DFT results

compound	space group	system	theory	remark	result
InGaZnO₄	#10	silver-on-gallium substitution, Ga and Zn ordered in rows, charge +1, spin 1/2, about Cs symmetry, nucleus: Ga with 5 O at 1.89 to 2.14 Å, 2.14 Å from the atom with the most spin	PBEsol on HSE06 geometries	-	⁶⁹Ga quadrupolar coupling constant CQ 16.3 MHz; spin density integrated over the atom's Voronoi cell -0.004 electrons
a Si dangling bond (backed by two Ge and one O) with added S near the interface of HfO2/SiO2 on Si0.75Ge0.25(001) strained to Si	-	0.4 Å into the Si0.75Ge0.25 from interface 4, the lower (001) face of Si0.75Ge0.25 against SiO2	DFT-HSE06	one site in one model; a lower structure may be missing; this method missed its lab check	ε(0/-1) − E_VBM, Si₀.₇₅Ge₀.₂₅ 0.02 eV
*SiHCl₃ → *SiHCl₂ + *Cl over Mo(111)	-	-	rev-vdW-DF2	it probably has a faster way to split; the saddle is mainly another motion than the bond's breaking	dTS(Si-Cl), breaking bond 2.10 Å; ν_imag of the transition state (magnitude, slab frozen) 192 cm-1; Bader charge on the adsorbate in the transition state (net) -0.25 e; ΔZPE‡ (forward) 0.02 eV
amorphous gallium-zinc oxide (1:1 Ga:Zn)	-	H atom (neighbours Zn at 1.67 Å (which has 3 O), Zn at 1.90 Å (4 O); nearest O at 2.24 and 2.54 Å) at interstitial H (charge 0; as H on metal; nearest metals Zn at 1.7 Å, Zn at 1.9 Å, Ga at 3.1 Å, Zn at 3.4 Å and Ga at 3.6 Å)	HSE06 on r2SCAN geometries	a learned potential made the glass; the structure isn't a minimum in HSE06; this form is never the stable one in HSE06	¹H Fermi contact hyperfine coupling 809 MHz; smallest-magnitude principal value of the ¹H hyperfine tensor 806 MHz; principal ¹H hyperfine coupling constant of intermediate magnitude 807 MHz; strongest principal hyperfine coupling to the hydrogen-1 nucleus 815 MHz
aqueous-phase reaction between HF₂⁻ and SiH₃–OSiH₃ (hydrogen silsesquioxane cluster model) that breaks the Si–O bond	-	3 further explicit waters, etchant at 1 mol/L, associative path	ωB97M-V/C-PCM//B3LYP-D4	this method missed its lab check; the change with temperature is unreliable	lg(k/s⁻¹) per bond from Eyring theory at 80 °C and c(etchant) = 1 mol/L 2.0
wz-AlN:Zn,Zr with 16.7% Zn and 16.7% Zr as percentages of all cation sites	-	(0001) film at +3% biaxial strain, one quasi-random Al32Zn8Zr8N48 cell, single domain	r2SCAN+rVV10	this method missed its lab check	d33,eff of a clamped film along the film normal 14.26 pm/V
interstitial H in amorphous In-Ga-Zn oxide (In:Ga:Zn = 1:2:1)	-	171-atom sample no. 7	DFT-r2SCAN	a learned potential made the glass; not checked against measurements	mean ΔE over all O sites (reference: most stable form found), charge +1 0.71 eV; root-mean-square deviation of the site energy from its mean over all O sites, q = +1 0.34 eV
Si(100)-(2×1), with one Cl on each dimer atom	-	etch step (*Si)2CCl2 + HCl(g) → (*Si)CHCl2 + *SiCl (HCl breaking the C-Si back bond; once the site has reacted with 1 Cl2; C in place of the reacting Si atom), 1.18 nm² cell	r2SCAN+rVV10	includes the strain of a crowded layer	Δμ⊥ per cell (initial surface → TS, outward positive) -0.05 e Å; Hirshfeld charge on the reacting Si atom at the transition state 0.12 e; Hirshfeld charge on the reacting C atom at the transition state -0.08 e; Hirshfeld charge on the reacting Cl atom at the transition state -0.12 e; Hirshfeld charge on the reacting H atom at the transition state 0.01 e; dipole change Δμ per cell along the outward surface normal (adsorbed-product state minus starting surface) -0.02 e Å
freestanding (1̄11)-oriented monoclinic HfO₂ (P21/c) thin film with a thickness of 2 cation layers	-	in-plane lattice relaxed, with areas as cut, bare	r2SCAN+rVV10	not checked against measurements	mean QTAIM charge of the cations in cation plane 1 from the surface (top and bottom averaged) 2.62 e
amorphous SiO₂ with 4.1 OH/nm²	-	band of the Si-O stretch of O bonded to Hf and Si (mixed with the symmetric Hf-O stretch of O bonded to Hf and Si; the higher in wavenumber of 2 such; one mode per cell) at the reacting site after the step O-H* + O-HfCl3* → (O)2HfCl2* + HCl (earlier: HfCl4 binds at O-H and loses Cl as HCl), 1.5 nm² cell	DFT-PBEsol	such values missed their lab check in r2SCAN+rVV10; one small patch, and a learned potential made the glass; the product may have lower forms	harmonic vibrational wavenumber ν̃ 1063 cm-1
β-Si3N4(0001) with 6.0 NH2 and 6.0 NH per nm²	-	etch step (*N)2GeF2 + HF(g) + H2O(g) → (*N)GeF3···*NH + H2O(g) (HF adding across the Ge-N back bond, with H2O as the proton's relay; once the site has reacted with 1 HF; Ge in place of the reacting Si atom; the site also has a dative bond to *NH2), 1.50 nm² cell	HSE06-D3(BJ)//r2SCAN+rVV10	r2SCAN+rVV10 missed its lab check on barriers	saddle-point energy relative to the separated-reactant asymptote -0.32 eV; reverse barrier height measured from the adsorbed product state 0.64 eV
gas-phase dissociation Nb(NtBu)(OH)3⁺ → Nb(OH)3⁺ + NtBu	-	-	ωB97M-V//ωB97X-D3(BJ)	not checked against measurements	ΔE of dissociation at 0 K 3.55 eV
baddeleyite (ZrO₂)	-	molybdenum in an interstitial position	DFT-r2SCAN	the spin is unsure; a lower state may be missing	m_loc(Mo), q = +3, PAW-sphere projection 0.70 μ_B; m_loc(Mo), q = +1, PAW-sphere projection 0.81 μ_B
2-atom Ru cluster on TiN(111), with a full layer of O in the places of the next N, and H on one O in three	-	unreacted with the surface	DFT-PBEsol	the same calculation in r2SCAN+rVV10 missed its lab check; rests on an intact structure that is metastable against reacting with the surface; an idealized termination	energy of the heaped or upright form less the flat-lying form -0.12 eV
amorphous In-Ga-Zn oxide (In:Ga:Zn = 1:3:6)	-	Zn atom (bonded to 4 O; 3.43 Å from the defect) at an O vacancy holding two H (charge +2; as one H on metal and a hydroxyl; the missing O was bonded to 1 Ga and 3 Zn; nearest metals Ga at 1.7 Å, Zn at 2.0 Å, Zn at 2.1 Å, Zn at 2.4 Å and Ga at 3.3 Å)	DFT-r2SCAN	such values missed their lab check; a learned potential made the glass; includes a lasting rearrangement of the glass	⁶⁷Zn quadrupolar coupling constant C_Q 18.4 MHz; ηQ 0.45
electron-impact ion-pair formation from gas-phase MoF₅(NCO) yielding MoF₅⁺ and NCO⁻	-	-	B2GP-PLYP-D3(BJ)//ωB97X-D3(BJ)	not checked against measurements	thermodynamic threshold energy at 0 K 9.10 eV
the gas-phase dissociative ionization e⁻ + HCN → CH⁺ + N + 2 e⁻	-	parent molecule: hydrogen cyanide	ωB97M-V//ωB97X-D3(BJ)	-	thermodynamic threshold energy at 0 K 20.32 eV
fluorite CaF₂	-	tungsten-on-calcium substitution	DFT-r2SCAN	-	nearest-neighbour W–F distance, charge state +1 2.11 Å; off-centre displacement of the W atom at charge +1 0.00 Å; nearest-neighbour W–F distance, charge state 0 2.29 Å; off-centre displacement of the W atom at charge 0 0.00 Å
Ga DB backed by three N atoms near the interface of Si₃N₄ with the polar faces of Al₀.₂₅Ga₀.₇₅N	-	0.6 Å into the Al0.25Ga0.75N from interface 1, the metal face, (0001), of Al0.25Ga0.75N against Si3N4	TASK	one site in one model; the defect moves or rebonds away from this site; the same calculation in HSE06 failed its lab check on Si and SiC	ε(+1/-1) − E_VBM, Al₀.₂₅Ga₀.₇₅N 2.21 eV
a-InGaZnO (In:Ga:Zn = 3:1:1)	-	Ga atom (bonded to 4 O; 3.34 Å from the defect) at an O vacancy holding one H (charge -1; as H on metal; the missing O was bonded to 3 In; nearest metals In at 1.8 Å, In at 1.9 Å, In at 2.1 Å, Ga at 3.5 Å and In at 3.7 Å)	DFT-r2SCAN	not checked against measurements; a learned potential made the glass; it may ionize in a larger cell; metals trap two of the electrons, and in HSE06 such forms are almost never as stable as charge +1; without the cell's charged background, about 0.2 eV higher per unit of positive charge; with the core hole its sign may differ	initial-state Ga 1s core-level binding energy shift relative to the Ga average in the defect-free film 0.07 eV; initial-state chemical shift of the Ga 1s XPS binding energy from the same atom's defect-free value 0.05 eV
4H-SiC	-	vacancy on the carbon sublattice, in its lowest form at each charge	DD-r2SCAN	not checked against measurements	lowest principal value of the defect elastic dipole, q = +1, Fermi energy at the valence-band maximum (expansion positive) -5.5 eV; intermediate principal double-force moment of the defect (elastic dipole, positive = expansive), charge +1, Fermi level at the top of the valence band -5.3 eV; maximum eigenvalue of the elastic dipole tensor Pij for q = +1 and EF = E_VBM (positive = expansive) 6.2 eV
Ti substituting for Ni at the Σ3 (111)[11̄0] symmetric tilt grain boundary in NiAl with the CsCl structure	-	one solute atom per 0.57 nm²	DFT-PBEsol	not checked against measurements	Rice-Wang change in work of separation per solute atom, solute at its most stable site on either fracture surface (negative if embrittling) -0.66 eV
C on Cl's site in free-standing monolayer ZrNCl (β)	-	-	rev-vdW-DF2	not checked against measurements	formation energy when neutral (from graphite and Cl2 gas) 6.66 eV
Si dangling bond back-bonded to two Si atoms and one O atom near the interface of the HfO₂/nitrided SiO₂/Si(001) stack	-	0.4 Å into the Si from interface 1, the upper (001) face of Si against SiO2, total charge 0, reaction: Si• + H2 → Si-H + H	RPBE	one path at one site in one model; the released atom ends up bonded, not free; the same calculation in HSE06 missed its lab check	forward activation energy 0.94 eV